DFT results

RhCl(CO)2* dissociation into RhCl(CO)* and CO* on Rh(111) with 5.0 preadsorbed C2H5 per nm², 1.01 nm² cell
functional: harmonic transition-state theory on r2SCAN+rVV10//rev-vdW-DF2
remark: the same calculation in rev-vdW-DF2 missed its lab check on clean surfaces' barriers; the layer rearranges into a higher form than its reference, and a lower one may exist; the saddle has no imaginary mode on a rigid slab; the slab's lower magnetic state isn't used; may be too fast, as any rise to the separated fragments isn't counted
log10 k_fwd (s⁻¹) at 200 °C: 12.7
log10 k_fwd (s⁻¹) at 300 °C: 12.7
log10 k_fwd (s⁻¹) at 400 °C: 12.6

surface reaction IrF6(ads) + Si(ads) → IrF5(ads) + SiF(ads) on Ir(211) bearing 3.7 preadsorbed Si per nm², 1.09 nm² cell
functional: harmonic transition-state theory on r2SCAN+rVV10//rev-vdW-DF2
remark: the same calculation in rev-vdW-DF2 missed its lab check on clean surfaces' barriers; it may split as it lands; only an estimate, as no saddle converged; may be too fast, as any rise to the separated fragments isn't counted
common logarithm of the rate constant of the forward reaction in s⁻¹ per site, at 200 °C and unit coverages: 4.9
common logarithm of the rate constant of the forward reaction in s⁻¹ per site, at 300 °C and unit coverages: 6.2
common logarithm of the rate constant of the forward reaction in s⁻¹ per site, at 400 °C and unit coverages: 7.2

the reaction CH3CH2I* → CH2CH2I* + H* on Ru(0001) precovered with 5.9 Cl per nm², 1.02 nm² cell
functional: harmonic transition-state theory on optB88-vdW//rev-vdW-DF2
remark: the same calculation in rev-vdW-DF2 missed its lab check on clean surfaces' barriers; the barrier may be too high, as the path starts above the reactants' lowest state
log10 k_fwd (s⁻¹) at 200 °C: 0.5
log10 k_fwd (s⁻¹) at 300 °C: 2.5
log10 k_fwd (s⁻¹) at 400 °C: 3.9
log10 kb (s⁻¹ per site, unit coverages) at 300 °C: 8.2